Al3S4 in Fd-3m; vdW-DF-C09; bulk modulus 87 GPa
hexagonal InSn in P6₃/mmc; WC (remark: doubtful); mean Fermi velocity 9.894 10⁵ m/s
GeSi5 in Imm2; PBE; formation energy 0.01 eV/atom
tetragonal AuBi₃ in P4/mmm; PBE; volume 32.1 Å³/atom
Ta5NbN6 in Cm; SCAN (remark: doubtful: it includes the strain energy of another functional's geometry); formation energy -1.32 eV/atom
rhombohedral LiTaO₃ in R-3c; PBEsol; hole mass (harmonic mean over directions) 1.706 m_e
orthorhombic LaMn₅P₃ in Cmcm; PBE; formation energy -0.70 eV/atom
rhombohedral Mg₂CdZn₂O₅ in R3m, -1.5% uniaxial strain along [0001]; r2SCAN; volume 12.6 Å³/atom